Calculated properties

Q: What does r²SCAN-D4//ωB97X-D3(BJ) give for the gas-phase dissociative ionization e⁻ + Si(vinyl)Cl3 → SiCl3⁺ + C2H3 + 2 e⁻ (remark: not checked against measurements)?
A: The thermochemical onset at 0 K is 11.92 eV.

Q: What does PBE0-D3(BJ) on r²SCAN+rVV10 geometries give for one Kr atom in porous OSG low-k dielectric (SiCOH) with Si:CH3 = 3:2 (represented by Si27C18O45H54) (energetically preferred site in one glass model, centered 3.15 Å from the nearest atom of the unperturbed network, closest approach Kr–H at 3.21 Å) (remark: not checked against measurements; the glass is a bond-switching model)?
A: The binding energy of the dissolved species in the host (free gas as zero, negative if bound) is -0.26 eV.

Q: What does HSE06 hybrid DFT give for a pair made of the oxygen self-interstitial and hydrogen in an interstitial position (O_i–H_i) in sapphire (aluminium oxide) (lowest formation energy configuration for each q) (remark: not checked against measurements)?
A: The lowest of the three principal elastic dipole components, charge +1, Fermi level pinned to the VBM (positive = lattice dilation) is 10.8 eV, the elastic dipole tensor, middle principal component, q = +1, E_F at VBM, positive if the defect expands the lattice is 17.4 eV and the largest eigenvalue of the defect force-dipole tensor at charge +1, with the Fermi level at the valence band edge (positive when the defect expands the lattice) is 24.8 eV.

Q: What does LC-ωPBE-D3(BJ)/SMD//B3LYP-D4 give for Ge-S bond breaking by HCl(aq) in GeS2 modeled as a GeH2(OH)-SGeH3 cluster (direct reaction with 1 M pre-associated etchant without forming an adduct, 3 extra explicit solvent waters) (remark: this method missed its lab check; the change with temperature is unreliable)?
A: The log10 of the per-bond transition state theory rate in s⁻¹ at 80 °C with 1 M preformed etchant complex is 2.7.

Task: estimate the HSE06 on r²SCAN geometries result for an O atom (bonded to 3 In and 1 Zn; 3.92 Å from the defect) at interstitial H (charge -1; as H on metal; nearest metals In at 1.8 Å, In at 2.0 Å, In at 3.0 Å, Ga at 3.0 Å and Zn at 3.2 Å) in amorphous phase of In-Ga-Zn-O with 2:1:2 cation stoichiometry (remark: such values missed their lab check; a learned potential made the glass; usually not the lowest form at this charge).
Answer: ¹⁷O quadrupolar coupling constant C_Q 4.03 MHz

Task: estimate the HSE06 on r²SCAN+rVV10 geometries result for rock salt AlN with Sc on 16.7% of the cation sites (stress-free, one quasi-random Al40Sc8N48 cell) (remark: this method missed its lab check).
Answer: theoretical band gap (counting any defect levels) 3.45 eV

Task: estimate the r²SCAN+rVV10 result for the reaction O-H* + AlMe2(OiPr) → O-AlMe(OiPr)* + CH4 (first ligand exchange) on OH-terminated amorphous InGaZnO4 (6.9 OH nm⁻²) (calculated in a cell of 1.16 square nanometers) (remark: one patch of a glass that a learned potential made).
Answer: ZPE correction to the reaction energy from separated reactants to separated products 0.01 eV

Q: What does HISS give for N on O's site in amorphous In-Ga-Zn oxide (In:Ga:Zn = 1:4:1) (remark: a learned potential made the glass; not checked against measurements, and a related check on crystals missed)?
A: The standard deviation over sites of the reaction energy for filling the O vacancy from ½N2 (charge 0 when empty, -1 when filled, Fermi level at the CBM) is 0.61 eV and the standard deviation over sites of the reaction energy for filling the O vacancy from ½N2 (charge +2 when empty, -1 when filled, Fermi level at the CBM) is 0.88 eV.

Q: What does RPBE//rev-vdW-DF2 give for Si-terminated HfSi(210) (unit cell with b < c < a) with an adsorbed layer of SiCl (1.07 nm² of surface per periodic cell) (remark: not checked against measurements; at best metastable in rev-vdW-DF2; lies above a mixture of thinner and denser layers in rev-vdW-DF2)?
A: The mean formation energy per adsorbate at 7.5 per nm², referenced to SiH4(g), HCl(g) and H2(g) is -0.57 eV.

Task: estimate the B2GP-PLYP-D3(BJ)//ωB97X-D3(BJ) result for the gas-phase dissociative ionization e⁻ + GeCl3(OiPr) → GeCl2(OiPr) + Cl⁺ + 2 e⁻ (remark: not checked against measurements).
Answer: thermochemical onset at 0 K 16.74 eV

Task: estimate the r2SCAN meta-GGA result for an N dangling bond (backed by three Si) near the interface of Si3N4 on Si(111) (5.2 Å into the amorphous Si3N4 from interface 1, total charge 0, reaction: N• + H2 → N-H + H) (remark: one path at one site in one model; not checked against measurements).
Answer: reverse barrier 0.18 eV

Q: What does r2SCAN meta-GGA give for a freestanding [111]-oriented nanowire, 1.33 nm in diameter, of ruthenium monoaluminide (Pm-3m, no. 221) (54-atom Al27Ru27 repeat unit) (remark: magnetic here, unlike the bulk, perhaps spuriously; functionals differ widely on its moments)?
A: The DOS at E_F is 0.785 states/(eV atom).

Task: estimate the optB88-vdW//r²SCAN+rVV10 result for the reaction PhCOOH → C7H5O2* + H* (PhCOOH = benzoic acid) on NH2/NH-terminated amorphous Si3N4 (4.3 NH2/nm², 4.3 NH/nm²) (cell footprint 1.16 nm²) (remark: not checked against measurements; its edge-sharing tetrahedra may be unusually reactive; one patch of a glass that a learned potential made; the slab has a lower form).
Answer: reaction energy to the adsorbed products, relative to the separated reactants -1.44 eV

Task: estimate the RPBE//rev-vdW-DF2 result for splitting of chemisorbed SiHF2 into adsorbed SiF2 and a hydrogen adatom on Si-terminated NiSi2(111) (remark: not checked against measurements).
Answer: reaction energy with each species adsorbed separately 0.23 eV

Q: What does r²SCAN+rVV10 give for the P21/c monoclinic phase of ZrO2 with Ce dopants occupying 6.25% of cation sites (coherent with the (001) plane of the polar phase at 0% biaxial strain, in its own most stable orientation, one SQS supercell (Zr30Ce2O64))?
A: The average Bader charge per Ce atom is 2.41 e, the average Bader charge per Zr atom is 2.68 e and the average Bader charge per O atom is -1.33 e.

Q: What does DFT (PBEsol) give for Cu2As (P4/nmm, no. 129) (structure optimized with r2SCAN)?
A: The ballistic conductance per unit area across the (001) plane is 0.634 ×10¹⁵ S/m², the ballistic conductance per unit area across the (100) plane is 0.779 ×10¹⁵ S/m², the ballistic conductance per unit area across the (110) plane is 0.778 ×10¹⁵ S/m², the ballistic conductance per unit area across the (101) plane is 0.730 ×10¹⁵ S/m² and the ballistic conductance per unit area across the (111) plane is 0.754 ×10¹⁵ S/m².